Compound, Space group, Theory, Formation energy [eV/atom]
Bi4AuPd2, R-3m, GGA-PBEsol, -0.22